Simulation summary

compound & symmetry & method & V/N [Å^3/atom] \\
\hline
Nb2Ag & No. 129 & SevenNet-l3i5 (machine-learned potential) & 18.3 \\
Mg2LaAs2 & P-3m1 & r²SCAN & 24.0 \\